Within PET-OMat-S (machine-learned potential), InGaPSb [Pmm2] (remark: without LO-TO splitting) is found to have a top zone-centre optical mode of 298 cm⁻¹. Within GGA-PBEsol, TaVN [P-3m1] (remark: without LO-TO splitting) is found to have a top zone-centre optical mode of 618 cm⁻¹.